DFT results

| Compound | Space group | Case | Theory | Remark | Result |
|---|---|---|---|---|---|
| indium gallium oxide (amorphous, 3 In per 1 Ga) | - | O atom (neighbours In at 2.13 Å (which has 7 O), In at 2.14 Å (5 O), In at 2.16 Å (6 O), In at 2.32 Å (6 O)), defect-free, melt-quenched sample 1 | r2SCAN ΔSCF | not checked against measurements; a learned potential made the glass | O 1s chemical shift in binding energy, referenced to the average of all O sites in the defect-free film -0.25 eV |
| reaction Ru(Me-amd)2(CO)2* + O* → Ru(Me-amd)(CO)2* + CH3NC(CH3)(O)NCH3* on Ru(10-11) | - | Me-amd: N,N'-dimethylacetamidinate | RPBE//rev-vdW-DF2 | the saddle is only one stage's, and another may be higher; DFT didn't follow the whole path | E_TS − E_IS, with the reactants adsorbed separately as the initial state 1.81 eV |
| aqueous cleavage of the Si-O bond of Si(CH2Cl)(OH)2-OSiH3 (a cluster model of a low-k film or a silane's monolayer) by water | - | microsolvated by 3 additional waters, in pure water, associative channel | ωB97M-V/SMD//B3LYP-D4 | this method missed its lab check | electronic part (gas phase) of the Gibbs activation barrier at 25 °C 9.1 kJ mol⁻¹; implicit solvation term in ΔG‡ (25 °C) 15.2 kJ mol⁻¹; ZPE part of the Gibbs barrier (25 °C) 15.3 kJ mol⁻¹; thermal enthalpy term in the activation free energy at 25 °C -6.2 kJ mol⁻¹; contribution of the entropy of activation to ΔG‡ at 25 °C (−TΔS‡) 58.7 kJ mol⁻¹ |
| the reaction Al(CH3)F* → Al(CH3)* + F* on Al/Co-terminated CoAl(110) | - | - | harmonic transition-state theory on optB88-vdW//rev-vdW-DF2 | the same calculation in rev-vdW-DF2 missed its lab check on barriers | log10(k_1/s⁻¹), forward step, T = 200 °C 6.4; log10(k_1/s⁻¹), forward step, T = 300 °C 7.5; log10(k_1/s⁻¹), forward step, T = 400 °C 8.3; log10 of the reverse reaction rate per site in s⁻¹ at unit coverages and 300 °C 12.1 |
| Σ35 (513)[11-2] symmetric tilt grain boundary in fcc Ir | - | - | DFT (r2SCAN) | not checked against measurements | work of separation 4.82 J/m^2 |
| a free-standing (010) film of 6 cation layers cut from polar orthorhombic (Pca21) HfO2 | - | polar axis c, with 1 H2O taken up on each face per 26 Å² cell | PBEsol on r2SCAN+rVV10 geometries | not checked against measurements; sensitive to the arrangement of H | absolute vacuum-level difference between the two surfaces 0.01 eV |
| lone Cu adatom on the Al-alloyed Co(0001) surface, with Al in 25% of top-layer sites | - | - | RPBE | the added element's arrangement is assumed | closest Co separation at the diffusion saddle point (lowest-barrier hop) 2.31 Å; height above the topmost atom of the clean surface at the saddle point of the lowest-barrier hop 1.75 Å; Bader partial charge at the lowest-barrier hop's transition state -0.19 e; adatom local spin magnetic moment, magnitude, by Hirshfeld analysis at the saddle of the minimum-barrier hop 0.01 μ_B |
| orthorhombic Pbca (antipolar) ZrO₂ doped with Nb at a 12.5% cation-site fraction, charge balanced by cation vacancies at a 3.12% cation-site fraction | - | fully relaxed Zr₂₇Nb₄O₆₄ supercell, one special quasi-random structure | r2SCAN+rVV10 | not checked against measurements | smallest pseudocubic lattice constant 5.002 Å; second-longest pseudocubic lattice parameter 5.072 Å; longest edge of the pseudocubic cell 5.240 Å |
| InGaZnO₄ (amorphous, bare surface) | - | Cl atom (bonded to B) of intact adsorbed BCl3, coverage = 0.86/nm2 | PBEsol ΔSCF on r2SCAN+rVV10 geometries | not checked against measurements; one small patch, and a learned potential made the glass; partly dissociated, with a bond stretched by over 18%; at best metastable, as a reacted form is lower | Cl 2p3/2 binding energy shift relative to Cl bonded to B in gas-phase BCl₃ -1.69 eV |
| second transition state in the aqueous cleavage of the Si-H bond of Si(GeH3)2F-H (a cluster model of SiGe) by OH⁻ | - | 3 further explicit waters, etchant at 1 mol/L, associative path; at this point: Si-H breaks and 2 H transfers | B3LYP-D4/C-PCM | - | Si–H distance to the leaving group 2.052 Å; magnitude of the imaginary wavenumber 905 cm^-1 |
| the gas-phase dissociative ionization e⁻ + As(OEt)3 → As(OEt)2⁺ + OEt + 2 e⁻ | - | - | PBE0-D3(BJ)//ωB97X-D3(BJ) | not checked against measurements; a structure keeps a stray imaginary mode | thermochemical reaction threshold ΔE(0 K) 9.88 eV |
| wurtzite ZnO | P63mc | Na on Zn's site next to interstitial H, in its lowest form at each charge | DD-r2SCAN | not checked against measurements | lowest eigenvalue of the elastic dipole tensor in charge state 0 (positive for lattice expansion) 8.3 eV; median of the three elastic dipole tensor eigenvalues for the defect with charge 0 (positive when the crystal tends to expand) 8.7 eV; maximum eigenvalue of the elastic dipole tensor P_ij for q = 0 (positive = expansive) 9.3 eV |
| amorphous In2O3 | - | O atom (bonded to 4 In at 2.07 to 2.21 Å), defect-free, quenched sample 1 | LAK on r2SCAN geometries | such values missed their lab check; a learned potential made the glass | ¹⁷O quadrupolar coupling constant C_Q -1.43 MHz |
| a-SiO₂ with a surface OH coverage of 4.1 per nm² | - | reaction [C2H3O2]* + Ru(C6H6)(chd) → [C2H3O2]Ru(C6H6)* + chd (Ru(C6H6)(chd) = (benzene)(1,3-cyclohexadiene)ruthenium) at a full inhibitor layer of acetic acid (bound by AcOH + OH* → C2H3O2* + H2O; 3.4 per nm²), less one molecule per cell,, 1.45 nm² periodic slab model | optB88-vdW//r2SCAN+rVV10 | not checked against measurements; one patch of a glass that a learned potential made; other bonds change too; the slab has a lower form | ΔE_r for non-interacting reactants going to non-interacting products 0.04 eV |
| gas-phase dissociative electron attachment e⁻ + SnMe3(GeH3) → SnMe3 + GeH3⁻ | - | - | r2SCAN-D4//ωB97X-D3(BJ) | not checked against measurements | thermochemical reaction threshold ΔE(0 K) 1.06 eV |
| aqueous oxidation of the Si-Si bond of SiH2-SiH2 in the ring SiH2(SiH2)5 (a cluster model of amorphous silicon) by HO2⁻ | - | 3 additional explicit water molecules, 1 M etchant, stepwise oxidation | PBE0-D3(BJ)/SMD//B3LYP-D4 | this method missed its lab check; the change with temperature is unreliable | base-10 logarithm of the per-bond Eyring rate in s⁻¹ at 80 °C and an etchant concentration of 1 mol L⁻¹ 4.9 |